| Crystal | System | Functional | Remark | EB(Hf 4f7/2) (adsorbate-free surface E_vac = 0, calibrated to one experimental line) [eV] |
|---|---|---|---|---|
| aminated m-HfO₂(001) with 3.8 bridging NH₂/nm² and 3.8 bridging OH/nm² | surface Hf atom (bonded to 6 O, and to F of the adsorbate; 1.6 Å below the adsorbate-free surface's top heavy atom) beside reacted NF3 (split into F2N (on N) and F (on Hf)), adsorbate coverage of 0.95 per nm² | PBEsol ΔSCF on r2SCAN+rVV10 geometries | its lab check passed, but had no case like this; the surface is metastable, as it has a lower form; its calibration, in a metal, may not carry over; other products may be lower; less sure for a transition metal in a compound | 20.62 |